Simulation summary

Nb2BS in P63/mmc by DFT-r2SCAN → total magnetic moment per atom 0.00 μB/atom
GaAs/MgS heterojunction, (110) orientation, at the in-plane lattice constant of GaAs by HSE06+SOC (remark: this method failed a lab check: barrier for electrons) → band offset CBM(second layer) − CBM(first layer) 0.534 eV
P63/mmc Ti(10-11) on P4mm PbTiO3(100) by r²SCAN+rVV10 (remark: this method failed a lab check: work of separation) → ideal work of separation 3.46 J/m^2
film of Cu (001) on ZrO2 (100) (polar orthorhombic hafnia type) by r²SCAN+rVV10 with HSE06 band edges → electron barrier height 1.37 eV [experiment: Cu on ZrO2: Schottky barrier for electrons 3.25 eV (ALD film on (100) Si, internal photoemission)]
L12 Pt3In, partner: SrTiO3(001), face: (1 1 0) by r²SCAN+rVV10 → work of adhesion W_ad on SrTiO3(001) (r2SCAN+rVV10) 1.82 J/m^2, wetting ratio W_ad/2γ with SrTiO3(001) (r²SCAN+rVV10) 0.43
cubic NiAl (110)/cubic CaO (100) interface by r²SCAN+rVV10 → minimum atom–atom distance between film and substrate 1.88 Å, interface dipole 2.57 eV
trigonal CaMg2N2 (0001) grown on hexagonal BN (0001) by r²SCAN+rVV10 with HSE06 band edges → band offset VBM(film) − VBM(substrate) 3.85 eV, band offset CBM(film) − CBM(substrate) 1.64 eV
rock-salt KF (100) grown on TiO2 (112) [I4_1/amd] by r²SCAN+rVV10 with HSE06 band edges → band offset VBM(film) − VBM(substrate) 0.183 eV, band offset CBM(film) − CBM(substrate) 4.99 eV
Im-3m V(100) on Fm-3m NbN(100) by r²SCAN+rVV10 → ideal work of separation 5.36 J/m^2, minimum atom–atom distance between film and substrate 1.97 Å, contact potential difference Φ(film) − Φ(substrate) 0.490 eV
cubic Ge (110) covered by C15 YPt2 (110) by r²SCAN+rVV10 with HSE06 band edges (remark: this method failed a lab check: a barrier's change between two metals on one substrate) → electron barrier height 0.716 eV, hole barrier height -0.0454 eV
Ga0.6875In0.3125As/Al0.75In0.25As heterojunction, (001) orientation, at the in-plane lattice constant of Al0.75In0.25As by HSE06+SOC → band offset CBM(second layer) − CBM(first layer) 0.710 eV, band offset VBM(first layer) − VBM(second layer) 0.417 eV, calculated band gap E_g of the first layer 0.801 eV, calculated band gap E_g of the second layer 1.93 eV
Lu2Ti4Ga3N3 in Cmcm, (021) surface by DFT-PBEsol → E_surf 1.97 J/m^2
tetragonal Pd4Se (001)/cubic BeS (100) interface by r²SCAN+rVV10 (remark: this method failed a lab check: work of separation) → ideal work of separation 1.84 J/m^2
Zr2N in P-3m1 by DFT-r2SCAN → V/N 16.4 Å³ per atom
cubic CaTe (100)/cubic InSb (100) interface, lattice match 2 by r²SCAN+rVV10 → ideal work of separation 0.704 J/m^2, minimum atom–atom distance between film and substrate 3.19 Å, interface dipole -0.856 eV
Ti4Tc2O in Fd-3m by DFT-r2SCAN (remark: the crystal is unstable) → exothermicity of the reaction with Mg(s) 1.86 eV per Mg atom